Computed values

## Mo2CrFe3 in No. 166
r2SCAN + spin-orbit coupling results
magnetic anisotropy constant: -1.34 MJ/m³
magnetic anisotropy energy: -0.16 meV per magnetic atom

## V3FeRu4 in R-3m
r2SCAN + spin-orbit coupling results
magnetic anisotropy constant: 0.30 MJ/m³
magnetic anisotropy energy: 0.10 meV per magnetic atom
magnetic anisotropy field: 2.4 T
magnetic hardness parameter: 1.92
bound on the energy product: 20 kJ/m³

## ZrCo6Si4 in P-6m2
r2SCAN + spin-orbit coupling results
magnetic anisotropy constant: 0.11 MJ/m³
magnetic anisotropy energy: 0.030 meV per magnetic atom

## amorphous Ti0.8La0.2O1.9 on monolayer MoS2
r2SCAN with hybrid band edges results
remark: a learned potential made the glass; this method failed its lab check
electron barrier: 0.95 eV

## Sc6IrSn2 in No. 189, Mössbauer hyperfine parameters of 193Ir
r²SCAN results
quadrupole splitting (Ir): 5.18 mm/s
field gradient Vzz (Ir): 33.6 ×10²¹ V/m²
field gradient's asymmetry (Ir): 0.00

## Pt2VAl in No. 123
r2SCAN + spin-orbit coupling results
orbital moments (spins along c, Al): -0.003 μB
orbital moments (spins along a, Al): -0.002 μB

## CuNb13O33 in No. 12, Nb on the Cu site (NbCu), in the growth limit that most favours this defect
r2SCAN with HSE06 band edges results
remark: further charges may be stable; By its imaginary polar vibration the perfect crystal would distort at 0 K, and these numbers are for the undistorted form
formation energy with Fermi level in mid gap: 3.14 eV

## CoIrZnGe in No. 216
r2SCAN + spin-orbit coupling results
orbital moments (spins along c, Co): 0.008 μB
orbital moments (spins along c, Ir): 0.010 μB
orbital moments (spins along a, Co): 0.039 μB
orbital moments (spins along a, Ir): 0.018 μB

## La4SnSi3 in No. 8
r²SCAN results
field gradient Vzz (Sn): -16.2 ×10²¹ V/m²

## VPd3Pt in No. 63
r²SCAN results
field gradient Vzz (Pt): -16.4 ×10²¹ V/m²
field gradient's asymmetry (Pt): 0.12

## La3Al2TiO9 in C2/m
r2SCAN+U shifted to the HSE06 gap results
onset of direct absorption at 10 per μm: 5.35 eV

## Y4Cu3In in No. 25
r²SCAN results
net magnetic moment: 0.02 μB per atom